a-HfO2 (6.7 OH/nm²), HfCl4 adsorbed on a full inhibitor layer of hexanethiol (bound by HexSH + OH* → C6H13S* + H2O; 4.2 per nm²), less one molecule per cell,, slab cell with a surface area of 1.19 nm² / r²SCAN+rVV10 (remark: one patch of a glass that a learned potential made) / nearest-neighbour distance from the molecule's Cl to surface Hf 2.90 Å / shortest Hf–S distance between the molecule and an inhibitor (Hf in the molecule, S in the inhibitor) 2.71 Å / nearest-neighbour distance from the molecule's Hf to surface O 2.13 Å / height of the precursor's Hf relative to the undisturbed layer's topmost non-H atom -6.5 Å / net Bader charge of the adsorbed molecule -0.19 e